DFT-HSE06 run on TlCu3Se2 [P-3m1] finished: calculated E_gap = 1.7 eV
DFT-HSE06 run on bismuth orthoborate [R3m] finished: calculated E_gap = 4.2 eV
DFT-HSE06 run on LaIF2 [R-3m] finished: calculated E_gap = 4.7 eV
r2SCAN+U run on KTi2F7 [C2] finished: calculated E_gap = 1.8 eV